Computed values

r2SCAN+rVV10 run on clean W(110), N atom (bonded to 3 F, and to W of the surface) of intact adsorbed NF3, coverage = 0.88/nm2 (remark: at best metastable, as a reacted form is lower) finished: length of the shortest nitrogen–fluorine bond = 1.39 Å, longest N–F bond length = 1.40 Å, N–W bond length to the surface = 2.31 Å, vertical offset Δz from the highest non-H atom of the pre-adsorption surface = 2.4 Å